At the AM05 level, PtNi (11-20) [P-6m2] (d_slab = 6.7 Å) shows a magnetization M of 0.5 μ_B/atom.
At the PET-OMat-S (machine-learned potential) level, TiVO4 [Cmmm] shows a volume of 11 Å³/atom.
At the r²SCAN level, MnCaLi3N3 [R-3] shows a largest local magnetic moment (spin contribution) of 1.908 μ_B.
At the MACE-MPA-0 (machine-learned potential) level, K3NaTeSO8 [P3m1] shows a volume of 17 Å³/atom.
At the GGA-PBEsol level, WN2 (11-20) [P6_3/mmc] (d_slab = 8.7 Å) shows an E_vac − EF of 4.0 eV.
According to GGA-PBE, substitutional Ba on the Rb site in MnRb2S2 [Ibam] (doped with 12.5% barium) has an a-axis lattice constant of 7.059 Å, a unit cell dimension b of 13.28 Å, a lattice parameter c of 6.322 Å, a ⟨d⟩ from the doped site to its 10 NNs of 3.468 Å and an atomic volume change ΔΩ/Ω0 of -2.678 %.
At the GGA-PBEsol level, Cs2AgInBr3Cl3 [Fmm2] (remark: doubtful) shows a calculated largest energy gap near the Fermi level of 0.304 eV.
At the r²SCAN level, HfTe2 [P-3m1] shows a mean density of states in a window of roughly ±0.2 eV centred on EF of 0.228 states/eV per atom and an average Fermi velocity of 4.727 10⁵ m/s.
At the LDA level, a sheet of ZrTaS2Se2 [Pm] (2 layers) (remark: doubtful) shows an E_vac − EF of 5.4 eV.
At the r²SCAN level, NiCoTiSi6 (100) [I4mm] (d_slab = 3.6 Å) (remark: doubtful) shows a mean density of states in a window of roughly ±0.2 eV centred on EF of 0.232 states/eV per atom.
At the LDA level, GaP3O9 [Cc] (remark: doubtful: it includes the strain energy of another functional's geometry) shows a formation energy per atom of -2.4 eV per atom.
At the r²SCAN level, Al3PAsSb [P3m1] shows an a-axis lattice constant of 4.081 Å and a lattice parameter c of 10.03 Å.
At the GGA-PBEsol level, SnSi7C6Ge2 [Pm] shows an a-axis lattice constant of 5.848 Å, a unit cell dimension b of 3.232 Å and a lattice parameter c of 11.25 Å.
According to r²SCAN, AlCoAg (110) [I4mm] (d_slab = 6.1 Å) has a calculated energy band gap of 0.0 eV.
At the LDA level, Hf2MgO5 (001) [Cmcm] (d_slab = 15.5 Å) (remark: doubtful: it includes the strain energy of another functional's geometry) shows a γ_surf of 2.1 J m-2.
According to r2SCAN+D3(BJ)-ATM, substitutional P on the Te site (site 2 of 2) in In2RbCsTe4 [C2] (sublattice concentration 1/16) (remark: doubtful: it includes the strain energy of another functional's geometry) has an energy of substitution of 2.0 eV.
At the GGA-PBE level, Pb2OFCl (110) [Cmme] (d_slab = 10.6 Å) shows a γ_surf of 0.3 J m-2.
At the GGA-PBEsol level, In2Sc3N5 [C2/m] shows an average nearest-neighbor distance around In (CN = 6) of 2.313 Å.
At the LDA level, MnIr (110) [P4/mmm] (d_slab = 3.7 Å) (remark: doubtful) shows a largest local magnetic moment (spin contribution) of 2.967 μ_B.
At the PET-OMAD-S (machine-learned potential) level, Rh2SbSe8 [P-1] (remark: doubtful: the cell and its end members may not have kept one structure) shows an alloy formation enthalpy from the R-3 parent compounds Rh3Se8 and Sb3Se8 of 33.38 meV/atom.
According to PBE+D3(BJ), a neutral vacancy on the Se sublattice in VSe2 [P-3m1] (V-rich case, periodic cell with 24 atoms) has a defect formation energy of 1.3 eV.
At the HSE06@PBE level, ZnCdSe2 (010) [Pmc2_1] (d_slab = 21.6 Å) shows an E_vac − E_VBM of 6.2 eV.
According to rev-vdW-DF2, neutral Mo on the W site in MoWSTe3 [P3m1] (supercell of 24 atoms) has a mean outward relaxation of the nearest neighbours around the defect of 0.002 Å and a largest atomic shift in the host crystal of 0.012 Å.
At the GGA-PBEsol level, substitutional Li on the Zn site in ZnCdMg2Te4 [P3m1] (sublattice concentration 1/4) shows an a-axis lattice constant of 4.487 Å, a lattice parameter c of 14.82 Å, a ⟨d⟩ from the doped site to its 4 NNs of 2.739 Å and an atomic volume change ΔΩ/Ω0 of 0.224 %.